Computed values

free-standing TiO2 in the rutile structure (P42/mnm, (100) slab, thickness = 6 cation layers), 3 × (NH in place of O) per 54 Å² on each face, 2×2 supercell
functional: PBEsol on r2SCAN+rVV10 geometries
remark: not checked against measurements; these methods wrongly put other TiO2 phases below rutile
energy relative to the bulk rutile (P42/mnm) phase and free NH3 and H2O at 0 K: 482.4 meV per cation